Calculated properties

DFT (r2SCAN) gives a (111)-oriented slab of Te1 Ti3 (thickness ≈ 7 Å, Zr substituted for the outermost Ti) a DOS near EF (about ±0.2 eV) of 0.956 states/eV per atom.
MS1 predicts that the (110) facet of La5 N1 S4 (I4/mmm, no. 139) (8.6 Å thick) has a DOS near EF (about ±0.2 eV) of 0.340 states/eV per atom.
MGGAC gives the (100) facet of Au1 Pd1 Sb2 Sn6 (C2, no. 5) (17.4 Å thick) a DOS near EF (about ±0.2 eV) of 0.365 states/eV per atom.
DFT (r2SCAN) gives the (100) facet of Ni1 Si1 (Pmmn, no. 59) (8.8 Å thick) a DOS near EF (about ±0.2 eV) of 0.376 states/eV per atom.
BLYP gives the (010) facet of Ga1 Ir1 La1 Y1 (Amm2, no. 38) (6.2 Å thick) a DOS near EF (about ±0.2 eV) of 0.891 states/eV per atom.
hybrid DFT (HSE06) gives the (110) facet of Fe1 N1 Ti3 (Cmcm, no. 63) (11.4 Å thick) a DOS near EF (about ±0.2 eV) of 0.499 states/eV per atom.
DFT-PBEsol gives a (110)-oriented slab of In2 Mg1 Sr3 (thickness ≈ 9 Å, Al substituted for the outermost In) (remark: doubtful) a DOS near EF (about ±0.2 eV) of 0.951 states/eV per atom.
DFT-PBEsol gives a (110)-oriented slab of Ir1 W1 (t_film ≈ 8 Å, surface ∥ parent {100}_cubic, outermost Ir → Pt) a DOS near EF (about ±0.2 eV) of 0.671 states/eV per atom.
DFT (r2SCAN) predicts that the (11-20) facet of Al2 Co1 Ti1 (R-3m, no. 166) (8.3 Å thick) has a DOS near EF (about ±0.2 eV) of 0.701 states/eV per atom, a DOS spin polarization near EF of -10.08 % and a largest single-site spin moment (m_max) of 1.583 μ_B.
AM05 predicts that the (100) facet of Fe4 Ni5 Pd4 (I4/m, no. 87) (14.0 Å thick) has a DOS near EF (about ±0.2 eV) of 0.848 states/eV per atom, a DOS spin polarization near EF of -67.83 % and a largest single-site spin moment (m_max) of 3.174 μ_B.
hybrid DFT (HSE06) predicts that the (010) facet of Mo1 Ta2 W4 (Cm, no. 8) (9.0 Å thick) has a DOS near EF (about ±0.2 eV) of 0.495 states/eV per atom.
DFT-PBEsol predicts that the (001) facet of N4 Ti3 V2 (C2/m, no. 12) (6.2 Å thick) has a DOS near EF (about ±0.2 eV) of 0.790 states/eV per atom.
DFT (LDA) gives the (110) facet of Au1 Ni1 Sb1 (F-43m, no. 216) (10.6 Å thick) (remark: doubtful) a DOS near EF (about ±0.2 eV) of 0.648 states/eV per atom.
optB88-vdW predicts that a 2D sheet of Hf2 Se4 Te2 Ti1 (Cm, no. 8) (layer number N = 1) has a DOS near EF (about ±0.2 eV) of 0.268 states/eV per atom.
DFT (r2SCAN) predicts that the (100) facet of Ti1 V5 (Cmmm, no. 65) (4.3 Å thick) has a DOS near EF (about ±0.2 eV) of 1.086 states/eV per atom.
DFT (LDA) predicts that Mg1 Sc1 Zr1 (I4mm, no. 107) has a DOS near EF (about ±0.2 eV) of 0.801 states/eV per atom and an avg. Fermi velocity vF of 2.742 10⁵ m/s.
hybrid DFT (HSE06) gives a (001)-oriented slab of Cr1 W1 (thickness ≈ 12 Å, Ta substituted for the outermost W) a DOS near EF (about ±0.2 eV) of 0.663 states/eV per atom.
DFT-PBEsol gives the (11-20) surface of TiW6 (R-3) (11.8 Å film) a DOS near EF (about ±0.2 eV) of 0.734 states/eV per atom.
hybrid DFT (HSE06) gives the (110) facet of Ag1 Au1 Mg2 (Fm-3m, no. 225) (13.9 Å thick) a DOS near EF (about ±0.2 eV) of 0.286 states/eV per atom.
rVV10 gives Fe1 W3 (Fm-3m, no. 225) a DOS near EF (about ±0.2 eV) of 0.578 states/eV per atom, an avg. Fermi velocity vF of 3.245 10⁵ m/s, a DOS spin polarization near EF of 29.05 % and a largest single-site spin moment (m_max) of 1.716 μ_B.
vdW-DF-cx gives the (100) facet of Co2 Ir1 Rh1 (I-4m2, no. 119) (3.6 Å thick) a DOS near EF (about ±0.2 eV) of 1.741 states/eV per atom, a DOS spin polarization near EF of -31.28 % and a largest single-site spin moment (m_max) of 1.915 μ_B.
DFT (r2SCAN) gives a (10-10)-oriented slab of Mo2 Zn1 (t_film ≈ 12 Å, surface ∥ parent {211}_cubic, outermost Mo → Al) a DOS near EF (about ±0.2 eV) of 0.317 states/eV per atom.
DFT (LDA) gives Au2Bi3 (P63/mmc) (remark: doubtful) a DOS near EF (about ±0.2 eV) of 0.454 states/eV per atom.
DFT (r2SCAN) gives the (100) facet of Pd2 Sn1 Ti1 (I4/mmm, no. 139) (6.4 Å thick) a DOS near EF (about ±0.2 eV) of 0.998 states/eV per atom.